Computed values

[r2SCAN+rVV10] AgPb27Ti2O33 [P1]: formation energy = -1.36 eV per atom
[r²SCAN] KUO3 [Pm-3m]: formation energy = -3.20 eV per atom [experiment: formation enthalpy = -1522.9 kJ/mol, or -3.1568 eV/atom (powder, 298.15 K, solution calorimetry)]
[r2SCAN+rVV10] CsCrV2O7 [P2/c]: formation energy = -2.57 eV per atom
[r2SCAN+rVV10] TaTe3 [Cmcm]: formation energy = -0.32 eV per atom
[r²SCAN] SmNiSi3 [Cmmm]: formation energy = -0.70 eV per atom
[r2SCAN+rVV10] BaLa3Te4 [R-3m]: formation energy = -1.90 eV per atom
[r2SCAN+rVV10] MgGa2SiN4 [I-42m]: formation energy = -1.03 eV per atom
[r²SCAN] LaAl [Cmcm]: formation energy = -0.47 eV per atom
[r2SCAN+rVV10] Bi24PtSb7S48 [P1]: formation energy = -0.37 eV per atom
[HSE06+D3] Sr3Ga4O9 [P-1]: formation energy = -2.48 eV per atom
[r²SCAN] YCoNi4 [Cmmm]: formation energy = -0.25 eV per atom
[r2SCAN+rVV10] DyPoBr [Pmmn]: formation energy = -1.67 eV per atom
[r²SCAN] SrZr5O11 [P21/c]: formation energy = -3.60 eV per atom
[r²SCAN] ZrTe [P4/nmm]: formation energy = -1.00 eV per atom
[HSE] SrGaTaO5 [C2/c]: formation energy = -2.80 eV per atom
[r²SCAN] NiFeGaO4 [Imma]: formation energy = -1.71 eV per atom